Simulation summary

InGa2S3 [Cm] was studied in DFT-r2SCAN, where its cell volume per atom equals 24.1 Å^3/atom.